Simulation summary

Formula, Symmetry, System, Theory, Result, experiment
TiSiC2, R3m, -, DFT-PBE, cell length a 3.196 Å; cell length c 16.12 Å, -
CdI2-type FeBr2, P-3m1, "substitutional Sb on the Fe site, with 11.1% antimony", rev-vdW-DF2, cell length a 3.689 Å; cell length c 6.319 Å; avg. dopant–NN distance (6 neighbors) 2.792 Å; atomic volume change ΔΩ/Ω0 2.517 %, -
B27-TiB, -, "substitutional Sc on the Ti site, 1/16 substitution", DFT-r2SCAN, cell length a 6.136 Å; unit cell dimension b 3.059 Å; cell length c 4.581 Å; avg. dopant–NN distance (7 neighbors) 2.438 Å; atomic volume change ΔΩ/Ω0 1.435 %, -
hexagonal Ga2AlN3, P63mc, "substitutional Si on the Ga site (site 2 of 2), 1/16 substitution", DFT-PBEsol, cell length a 3.158 Å; cell length c 15.38 Å; avg. dopant–NN distance (4 neighbors) 1.788 Å; atomic volume change ΔΩ/Ω0 -0.035 %, -
chalcopyrite CuGaS2, I-42d, -, DFT-PBE, cell length a 5.395 Å; cell length c 10.69 Å; volumetric mass density 4.213 g/cc; nearest-neighbor distance averaged over all atoms 2.324 Å; closest atom–atom distance 2.319 Å, "a = 5.36 Å (298 K), density 4.35 g/cm³ (gallite, calculated from X-ray cell)"
rhombohedral In4AlP3As2, R3m, -, DFT-PBEsol, cell length a 4.155 Å; cell length c 50.95 Å; volumetric mass density 4.768 g/cc; nearest-neighbor distance averaged over all atoms 2.511 Å; closest atom–atom distance 2.360 Å, -
orthorhombic Ga2AlP3, C222, "substitutional Sn on the Ga site (site 1 of 3), 1/8 substitution", DFT-PBE, cell length a 5.570 Å; unit cell dimension b 16.54 Å; cell length c 5.572 Å; avg. dopant–NN distance (4 neighbors) 2.569 Å; atomic volume change ΔΩ/Ω0 2.538 %, -
SbVSe4, P-6m2, -, PBE+D3(BJ), cell length a 3.468 Å; cell length c 12.84 Å, -
SrFeCO2, P4/mmm, -, DFT-PBE, cell length a 4.053 Å; cell length c 3.642 Å, -
stumpflite (PtSb), -, -, DFT-PBE, cell length a 4.221 Å; cell length c 5.548 Å, "a = 4.13, c = 5.482 Å (NiAs type)"
TlGaAlP3, Imm2, -, DFT-PBE, cell length a 4.015 Å; unit cell dimension b 4.024 Å; cell length c 17.18 Å; volumetric mass density 4.713 g/cc; nearest-neighbor distance averaged over all atoms 2.433 Å; closest atom–atom distance 2.392 Å, -
cubic NaSrIn3P4, P-43m, -, DFT-PBE, cell length a 6.344 Å, -
trigonal Sn3S2Se4, P-3m1, "substitutional I on the Se site (site 1 of 2), 1/16 substitution", r2SCAN+D3(BJ), cell length a 3.786 Å; cell length c 18.68 Å; avg. dopant–NN distance (3 neighbors) 3.039 Å; atomic volume change ΔΩ/Ω0 1.914 %, -
trigonal MgZnO2, P3m1, "substitutional Cl on the O site (site 1 of 6), with 5.56% chlorine", DFT-r2SCAN, cell length a 3.313 Å; cell length c 15.49 Å; avg. dopant–NN distance (4 neighbors) 2.468 Å; atomic volume change ΔΩ/Ω0 3.739 %, -
rhombohedral NaAlSSe, R3m, -, DFT (LDA), cell length a 3.602 Å; cell length c 19.83 Å; volumetric mass density 3.599 g/cc; nearest-neighbor distance averaged over all atoms 2.554 Å; closest atom–atom distance 2.450 Å, -
rhombohedral GaAlSb2, R3m, -, DFT-PBE, cell length a 4.399 Å; cell length c 21.55 Å, -